Simulation summary

- CaZr5N6, (010) film, about 15 Å thick ({110} on the underlying cubic axes), with As for the outermost N: PBEsol density of electronic states g(E) within roughly 0.2 eV on either side of the Fermi level 0.380 states/eV per atom